DFT results

[r²SCAN+D3(BJ)] VZr2Se2S4 [C2/m] (remark: doubtful: the cell and its end members may not have kept one structure): alloy formation enthalpy from the P-31m parent compounds VZr2S6 and VZr2Se6 = -0.199 meV per atom